Simulation summary

1. Rb2HgO2 (I4/mmm), (110) surface, 11.6 Å film: HSE12s+SOC ionization energy 4.85 eV
2. (110)-oriented tetragonal Sr$_3$BeN$_2$O surface (P4/mmm, No. 123), slab thickness = 5.3 Å: BEEF-vdW ionization energy 2.94 eV